Calculated properties

With r2SCAN+D4, we obtain for Cs5AuO2Se (#123) a direction-averaged optical dielectric constant of 3.387 and a mean long-wavelength refractive index of 1.840.
With PBEsol, we obtain for RbMgSbI6 (#149) (8 GPa) (remark: without LO-TO splitting) a maximum zone-center phonon frequency (no LO-TO splitting) of 288 1/cm.
Calculations on TaRuC (P-62m) with r2SCAN yield a formation energy from the elements of 0.01 eV/atom.
With PBEsol, we obtain for TiMo2TaSi4 (#25) a compression modulus of 190 GPa.
With DD-r2SCANH, we obtain for Sc2AlN3 (#12) (+2.25% shear, axes [010] and [100]) a computed energy band gap of 1.52 eV.
With LDA, we obtain for SnGeSi (P-3m1) an atomic volume of 25.2 Å³/atom.
With PET-OMat-S (machine-learned potential), we obtain for Y3Fe2Hg (#123) (remark: not the ground state) a stiffness matrix element C44 of 20.95 GPa, an isotropic Poisson ratio (VRH) of 0.290, a polycrystalline P-wave velocity of 3.344 km/s, a transverse sound velocity vt of the polycrystalline aggregate of 1.819 km/s and a Debye temperature from elastic constants of 217.6 K.
Calculations on Mg4MnSe2Te3 (#44) with PET-OMat-S (machine-learned potential) (remark: not the ground state) yield a compression modulus of 39 GPa.